Calculated properties

Al₃CuNi₂ (P4/mmm); r²SCAN; L* (CIELAB colour) 80; redness (a*) -10; yellowness (b*) 5; chroma C* 11
Re₃U₅C₈ (P4/mbm); r²SCAN; L* (CIELAB colour) 74; redness (a*) 2; yellowness (b*) 2; chroma C* 2
GaNi₄Ca₂P₃ (P4̄m2); r²SCAN; L* (CIELAB colour) 74; redness (a*) -1; yellowness (b*) 12; chroma C* 12
SnRh₃B (P4/mbm); r²SCAN; L* (CIELAB colour) 81; redness (a*) -2; yellowness (b*) 8; chroma C* 9
WTiC₂ (R3̄m); r²SCAN; L* (CIELAB colour) 71; redness (a*) 3; yellowness (b*) 3; chroma C* 4
BaBiC₂O₆ (C2/c); r²SCAN; L* (CIELAB colour) 65; redness (a*) -8; yellowness (b*) 45; chroma C* 46
ZnPtMnCr (F4̄3m); r²SCAN; L* (CIELAB colour) 73; redness (a*) 1; yellowness (b*) 0.00; chroma C* 1
Ag₂GeSbTe₄ (P2/m); r2SCAN+rVV10; L* (CIELAB colour) 84; redness (a*) -2; yellowness (b*) -6; chroma C* 7
Ga₃Pd₂RuSc₃ (P6̄2m); r²SCAN; L* (CIELAB colour) 74; redness (a*) 1; yellowness (b*) -3; chroma C* 3
Ir₂CrW (I4/mmm); r²SCAN; L* (CIELAB colour) 81; redness (a*) 0.00; yellowness (b*) -1; chroma C* 1
GaRhNiZr (I4̄m2); r²SCAN; L* (CIELAB colour) 80; redness (a*) -4; yellowness (b*) 4; chroma C* 5
OsSm₃ (Pnma); r²SCAN; L* (CIELAB colour) 79; redness (a*) 0.00; yellowness (b*) -2; chroma C* 2
CaMg2Ge2 (P4/nmm); r²SCAN; L* (CIELAB colour) 72; redness (a*) -3; yellowness (b*) -10; chroma C* 11
Ta₃Ca₂Li₂O₁₀ (I4/mmm); r²SCAN; L* (CIELAB colour) 30; redness (a*) -4; yellowness (b*) -8; chroma C* 9
CuNi₃Ca₂P₄ (P4̄m2); r²SCAN; L* (CIELAB colour) 72; redness (a*) 7; yellowness (b*) 22; chroma C* 23
CdNi₄Y (F4̄3m); r²SCAN; L* (CIELAB colour) 82; redness (a*) 1; yellowness (b*) 15; chroma C* 15
NiScB₃ (Cmcm); r²SCAN; L* (CIELAB colour) 77; redness (a*) 0.00; yellowness (b*) 6; chroma C* 6
Bi₂La₃Sb (Immm); r2SCAN+rVV10; L* (CIELAB colour) 68; redness (a*) -1; yellowness (b*) -1; chroma C* 1
Pt₄Sc₇La₃ (C2/m); r²SCAN; L* (CIELAB colour) 79; redness (a*) -1; yellowness (b*) 7; chroma C* 7
CoMn₂Si (Pmmm); r²SCAN; L* (CIELAB colour) 75; redness (a*) -1; yellowness (b*) 0.00; chroma C* 1
Fe₃Mn₂ (P4/mmm); r²SCAN; L* (CIELAB colour) 83; redness (a*) -3; yellowness (b*) 3; chroma C* 4
Sn₂SrSe₄ (Cmcm); r2SCAN+rVV10; L* (CIELAB colour) 64; redness (a*) 1; yellowness (b*) -7; chroma C* 7
Ag₃HfSc₄ (P4/mmm); r²SCAN; L* (CIELAB colour) 72; redness (a*) 7; yellowness (b*) 2; chroma C* 8
TiNiCuIn (F-43m); r²SCAN; L* (CIELAB colour) 72; redness (a*) -4; yellowness (b*) 1; chroma C* 4